Crystal  Case  Theory  Remark  Result
β-Si3N4  Ti(Si) defect, charge 0, atom: N with 2 Si at 1.71 Å and 1 Ti at 1.88 Å, 1.9 Å from the defect  HSE06 ΔSCF on r2SCAN geometries  such values missed their lab check  ΔEB(N 1s) relative to the same site in the perfect lattice -0.57 eV; ΔEB(N 1s) relative to the perfect-crystal N site average -0.88 eV
monoclinic ZrO2  C(O) defect, charge -1, spin 1/2, on the O site with 4 Zr at a mean 2.21 Å, about C1 symmetry, nucleus: O with 4 Zr at 2.14 to 2.32 Å, 2.69 Å from the atom with the most spin  HSE06 hybrid DFT  this charge is never the stable one  oxygen-17 hyperfine interaction tensor eigenvalue closest to zero -11.6 MHz; intermediate-magnitude principal value of the ¹⁷O hyperfine tensor -11.8 MHz; largest-magnitude principal value of the ¹⁷O hyperfine tensor -27.5 MHz; core spin-polarisation contribution to A_iso(¹⁷O) 4.00 MHz